{"compound": "gas-phase dissociation BMe(NH2)2⁺ → BMe(NH2) + NH2⁺", "method": "ωB97M-V//ωB97X-D3(BJ)", "remark": "not checked against measurements", "dissociation energy at 0 K [eV]": 7.52}